According to HISS, an O vacancy with added 2 F near the interface of SiO2 on the polar faces of 4H-SiC (model 3) (d = 0.8 Å into a-SiO2 from interface 1, 4H-SiC(0001) Si face / a-SiO2) (remark: one site in one model; not checked against measurements) has an energy released on binding 2 free F atoms at constant charge 0 of 10.14 eV, a binding energy (positive if bound) relative to 2 free F atoms (Fermi level at the VBM of 4H-SiC) of 10.07 eV, a binding energy (positive if bound) relative to 2 free F atoms (Fermi level at mid-gap of 4H-SiC) of 10.14 eV and a binding energy (positive if bound) relative to 2 free F atoms (Fermi level at the CBM of 4H-SiC) of 10.14 eV.